Simulation summary

RhZr (space group Cmcm), (001) slab, outermost layer RhZr, subsurface RhZr by r2SCAN -> outward displacement of the outermost Rh atoms relative to the slab centre -0.14 Å
ZrS2 (space group R-3m), (0001) slab, outermost layer S, subsurface Zr, S and S by r2SCAN+rVV10 -> outward displacement of the outermost S atoms relative to the slab centre 0.00 Å
Sc2O2Te (space group I4/mmm), (001) surface, ending in half a plane of Te over Sc by r2SCAN -> outward displacement of the outermost Te atoms relative to the slab centre -0.12 Å
Y3CuGeS7 (space group P63), (10-10) surface, ending in S over S and Y by r2SCAN -> outward displacement of the outermost S atoms relative to the slab centre -0.03 Å
NiCsI3 (space group P63/mmc), (11-20) slab, outermost layer I, subsurface CsNiI by r2SCAN+U+rVV10 -> outward displacement of the outermost I atoms relative to the slab centre -0.06 Å
Cu2Si (space group Immm), (001) slab, outermost layer Cu, subsurface Si by r2SCAN -> outward displacement of the outermost Cu atoms relative to the slab centre -0.28 Å
Hf3Cu4Si4 (space group Immm), (121) surface, ending in Cu over Si by r2SCAN -> outward displacement of the outermost Cu atoms relative to the slab centre -0.12 Å
PtCaF6 (space group P-31c), (11-20) slab, outermost layer F, subsurface 2 F by r2SCAN -> outward displacement of the outermost F atoms relative to the slab centre -0.78 Å
CuZn2GaS4 (space group I-42m), (001) surface, ending in half a plane of Zn over 2 S by r2SCAN -> outward displacement of the outermost Zn atoms relative to the slab centre -1.10 Å
La6SbO12 (space group R-3), (21-31) slab, outermost layer O, subsurface O and 2 O by r2SCAN -> outward displacement of the outermost O atoms relative to the slab centre -0.38 Å
Mo9Se11 (space group Cmcm), (010) surface, ending in Se over 2 Se by r2SCAN -> outward displacement of the outermost Se atoms relative to the slab centre 0.05 Å
Cu2SO4 (space group Fddd), (011) slab, outermost layer Cu, subsurface O by r2SCAN+rVV10 -> outward displacement of the outermost Cu atoms relative to the slab centre -0.71 Å
Li2Sn5 (space group P4/mbm), (110) surface, ending in 2 Sn over Li by r2SCAN -> outward displacement of the outermost Sn atoms relative to the slab centre 0.01 Å
Ga3InPd4La2 (space group P-4m2), (112) slab, outermost layer Ga, subsurface Pd by r2SCAN -> outward displacement of the outermost Ga atoms relative to the slab centre -0.18 Å
ScPt2Sn (space group Fm-3m), (111) surface, ending in half a plane of Sn over Pt by r2SCAN -> outward displacement of the outermost Sn atoms relative to the slab centre -0.14 Å
Ni3P (space group Cmcm), (001) slab, outermost layer half a layer of NiP, subsurface Ni by r2SCAN -> outward displacement of the outermost P atoms relative to the slab centre -0.11 Å, outward displacement of the outermost Ni atoms relative to the slab centre -0.43 Å
AuPt4U (space group F-43m), (100) slab, outermost layer half a layer of U, subsurface 2 Pt by r2SCAN -> outward displacement of the outermost U atoms relative to the slab centre -0.46 Å
CuSrSeF (space group P4/nmm), (101) slab, outermost layer Se, subsurface CuF by r2SCAN -> outward displacement of the outermost Se atoms relative to the slab centre -0.03 Å
C12H12Br2N2Zn (space group P-1), (01-2) slab, outermost layer Br, subsurface H by r2SCAN+rVV10 -> outward displacement of the outermost Br atoms relative to the slab centre 0.00 Å
La2Sc2Sn2O (space group I4/mmm), (001) surface, ending in La over Sn by r2SCAN -> outward displacement of the outermost La atoms relative to the slab centre -0.18 Å
NbTa3Ti (space group C2/m), (100) slab, outermost layer TaNb, subsurface TiTa by r2SCAN -> outward displacement of the outermost Nb atoms relative to the slab centre -0.12 Å, outward displacement of the outermost Ta atoms relative to the slab centre -0.24 Å
CeSb2 (space group Cmce), (110) slab, outermost layer CeSb2, subsurface CeSb2 by r2SCAN+rVV10 -> outward displacement of the outermost Ce atoms relative to the slab centre -0.22 Å
monoclinic Nb6C5, (131) slab, outermost layer Nb6C5, subsurface Nb6C5 by r2SCAN -> outward displacement of the outermost C atoms relative to the slab centre 0.07 Å
MnCaSr3O6 (space group R-3c), (01-12) slab, outermost layer half a layer of SrCa, subsurface O by r2SCAN+U -> outward displacement of the outermost Sr atoms relative to the slab centre -0.22 Å, outward displacement of the outermost Ca atoms relative to the slab centre -0.03 Å